DFT results

- a-InGaZnO<sub>4</sub> (cooling rate 270 K/ps), O atom (bonded to 3 In and 1 Ga; 2.69 Å from the defect) at interstitial H (charge -1; as H on metal; nearest metals Ga at 1.7 Å, Zn at 1.8 Å, Zn at 2.6 Å, In at 3.0 Å and Ga at 3.1 Å): r²SCAN (remark: not checked against measurements; a learned potential made the glass; usually not the lowest form at this charge; without the cell's charged background, about 0.2 eV higher per unit of positive charge; with the core hole its sign may differ) initial-state O 1s binding-energy shift (relative to its element's mean in the defect-free film) 0.02 eV, initial-state O 1s binding-energy shift (relative to the same atom without the defect) -0.19 eV